Simulation summary

Formula  Space group  System  Functional  Result  experimental value
2H-SnS₂  No. 164  2D slab, layer count 2  HSE06@PBE  electron affinity 4.98 eV  SnS2 (P-3m1): electron affinity = 4.24 eV
YScPb  I4/mmm  (100) surface, 4.5 Å film  PBE  avg. NN distance r_NN 3.061 Å; z_max − z_min of the slab's atomic positions 2.478 Å; shortest interatomic distance d_min 3.013 Å  -
rhombohedral Al₂PAs  No. 160  As-site Sn, with 14.3% tin  r2SCAN  cell length a 3.952 Å; unit-cell edge length c 19.59 Å; mean distance between the dopant and its 4 nearest neighbours 2.592 Å; atomic volume change ΔΩ/Ω_0 2.049 %  -
TaNb2C3  Immm  neutral C vacancy (site 1 of 2), 30-atom cell  PBE  density of states within about 0.4 eV of the Fermi energy 0.370 states/eV per atom  -